First-principles data

SrMg5In6 [Cmmm], (010) surface, 7.1 Å film by DFT (LDA) → work function 3.71 eV
tetragonal Zr2N(0 0 1) [I4_1/amd, tetragonal], 4.8 Å film by DFT-PBEsol → work function 2.95 eV